## ScAl7N8 (#8), Sr_Al defect, atomically ordered alloy, substitution at the 2a Wyckoff site, 4 neighbouring N atoms, average site–N distance 1.91 Å
r²SCAN with HSE06 band edges + a polaron self-interaction correction results
remark: this method missed its lab check on levels
zero-phonon transition energy for electron capture by the q = 0 defect: 3.74 eV
Franck-Condon shift d_FC for capture of an electron by a center of charge 0: 0.69 eV
mean phonon energy ħω for electron capture at q = 0: 73 meV
Huang–Rhys factor (lower bound) for electron capture in the 0 charge state: 9.5
classical electron capture barrier ΔE_b (initial charge 0): 3.37 eV
emission FWHM at 300 K for electron capture in charge state 0: 0.56 eV

## macedonite (PbTiO3), Ru_Pb defect
HSE06 results
zero-phonon transition energy for hole capture by the q = 0 defect: 1.57 eV
reorganisation energy λ for hole capture by a centre of charge 0: 1.01 eV
average phonon energy for hole capture in charge state 0: 69 meV
S (Huang–Rhys, lower bound) for h⁺ capture at q = 0: 14.7
classical hole capture barrier (q = 0): 0.08 eV

## zinc-blende CdTe (F-43m), Cr on Cd's site
DD-RSH-CAM results
remark: may be too deep; this method missed its lab check on levels
zero-phonon transition energy for hole capture by the q = -1 defect: 1.77 eV
reorganisation energy λ for hole capture by a centre of charge -1: 0.16 eV
average phonon energy for hole capture in charge state -1: 17 meV
S (Huang–Rhys, lower bound) for h⁺ capture at q = -1: 9.3
classical hole capture barrier (q = -1): 4.06 eV
vertical emission energy for radiative hole capture by the -1 state: 1.61 eV

## YAG (Y3Al5O12), Ir_Al defect, Wyckoff 16a site, 6-fold coordinated by O, mean neighbour distance 1.92 Å
HSE06 results
zero-phonon transition energy for electron capture by the q = +1 defect: 3.68 eV
Franck-Condon shift d_FC for capture of an electron by a center of charge +1: 0.92 eV
mean phonon energy ħω for electron capture at q = +1: 84 meV
Huang–Rhys factor (lower bound) for electron capture in the +1 charge state: 10.9
classical electron capture barrier ΔE_b (initial charge +1): 2.08 eV
emission peak energy for radiative electron capture in charge state +1: 2.77 eV

## GaAl3P4 (#215), Li_Ga defect, alloy with ordered site occupancies
HSE06 results
remark: not converged with the cell's size
zero-phonon transition energy for electron capture by the q = -1 defect: 1.49 eV
Franck-Condon shift d_FC for capture of an electron by a center of charge -1: 0.42 eV
mean phonon energy ħω for electron capture at q = -1: 38 meV
Huang–Rhys factor (lower bound) for electron capture in the -1 charge state: 10.9
classical electron capture barrier ΔE_b (initial charge -1): 0.69 eV
emission peak energy for radiative electron capture in charge state -1: 1.07 eV

## Mg3CdTe4 (P-43m), C on Cd's site, an ordered alloy
r²SCAN+rVV10 with HSE06 band edges results
zero-phonon transition energy for electron capture by the q = +1 defect: 1.83 eV
Franck-Condon shift d_FC for capture of an electron by a center of charge +1: 0.35 eV
mean phonon energy ħω for electron capture at q = +1: 23 meV
Huang–Rhys factor (lower bound) for electron capture in the +1 charge state: 15.1
classical electron capture barrier ΔE_b (initial charge +1): 1.57 eV
emission FWHM at 300 K for electron capture in charge state +1: 0.33 eV

## zinc-blende ZnS, Ta_i defect
DD-RSH-CAM results
remark: a lower state may be missing; this method missed its lab check on levels
zero-phonon transition energy for hole capture by the q = +1 defect: 2.91 eV
reorganisation energy λ for hole capture by a centre of charge +1: 0.53 eV
average phonon energy for hole capture in charge state +1: 27 meV
S (Huang–Rhys, lower bound) for h⁺ capture at q = +1: 19.3
classical hole capture barrier (q = +1): 2.67 eV
vertical emission energy for radiative hole capture by the +1 state: 2.38 eV

## normal spinel MgAl2O4, Bi on Al's site
DD-RSH-CAM results
remark: a charge may not be stable
zero-phonon transition energy for electron capture by the q = +1 defect: 5.09 eV
Franck-Condon shift d_FC for capture of an electron by a center of charge +1: 1.34 eV
mean phonon energy ħω for electron capture at q = +1: 84 meV
Huang–Rhys factor (lower bound) for electron capture in the +1 charge state: 16.0
classical electron capture barrier ΔE_b (initial charge +1): 2.62 eV
emission peak energy for radiative electron capture in charge state +1: 3.75 eV

## ZnSe, Pd_Zn defect
HSE06 results
zero-phonon transition energy for hole capture by the q = -1 defect: 1.29 eV
reorganisation energy λ for hole capture by a centre of charge -1: 0.26 eV
average phonon energy for hole capture in charge state -1: 20 meV
S (Huang–Rhys, lower bound) for h⁺ capture at q = -1: 13.0
classical hole capture barrier (q = -1): 1.02 eV
vertical emission energy for radiative hole capture by the -1 state: 1.03 eV

## 3R-MoS2 (R3m), Rh on Mo's site
HSE06 results
zero-phonon transition energy for electron capture by the q = 0 defect: 0.70 eV
Franck-Condon shift d_FC for capture of an electron by a center of charge 0: 0.12 eV
mean phonon energy ħω for electron capture at q = 0: 24 meV
Huang–Rhys factor (lower bound) for electron capture in the 0 charge state: 5.3
classical electron capture barrier ΔE_b (initial charge 0): 0.66 eV
emission peak energy for radiative electron capture in charge state 0: 0.57 eV

## MgZn7Se8 (#216), Pb_Zn defect, ordered alloy, Wyckoff position 4b, coordinated by 4 Se at an average distance of 2.47 Å
HSE06 results
zero-phonon transition energy for electron capture by the q = +1 defect: 1.49 eV
Franck-Condon shift d_FC for capture of an electron by a center of charge +1: 0.31 eV
mean phonon energy ħω for electron capture at q = +1: 24 meV
Huang–Rhys factor (lower bound) for electron capture in the +1 charge state: 13.3
classical electron capture barrier ΔE_b (initial charge +1): 1.10 eV
emission peak energy for radiative electron capture in charge state +1: 1.18 eV

## zircon-type HfSiO4, Co_i defect
DD-RSH-CAM results
remark: a lower state may be missing; this method missed its lab check on levels
zero-phonon transition energy for hole capture by the q = +1 defect: 5.27 eV
reorganisation energy λ for hole capture by a centre of charge +1: 1.19 eV
average phonon energy for hole capture in charge state +1: 73 meV
S (Huang–Rhys, lower bound) for h⁺ capture at q = +1: 16.3
classical hole capture barrier (q = +1): 3.51 eV
vertical emission energy for radiative hole capture by the +1 state: 4.08 eV